Simulation summary

| formula | symmetry | system | theory | remark | result |
|---|---|---|---|---|---|
| cubic ZnS | F-43m, no. 216 | Zn-vacancy-assisted migration of Zn-site Cu, zinc-blende, -2 charge state, unpaired electrons: 1 | HSE06 | - | E_mig for 3D diffusion 1.34 eV; highest saddle-point energy for solute jumps 1.02 eV |
| monoclinic TaON | C2/m, no. 12 | V(N), most favourable growth environment for this defect, position 4i, (x, y, z) = (0.05, 0, 0.86) | r2SCAN with HSE06 band edges | further charges may be stable | formation energy E_f of the defect with charge +3 for a Fermi level at the top of the valence band -4.88 eV; formation energy E_f of the defect with charge +2 for a Fermi level at the top of the valence band -2.45 eV; formation energy E_f of the defect with charge +1 for a Fermi level at the top of the valence band -0.06 eV |